- β-Si<sub>3</sub>N<sub>4</sub> (space group No. 176), germanium substitutional on silicon paired with a carbon substitutional on silicon: r2SCAN meta-GGA E(0/+) - E<sub>VBM</sub> 0.09 eV, E(−/0) - E<sub>VBM</sub> 3.37 eV, E(2−/−) - E<sub>VBM</sub> 3.61 eV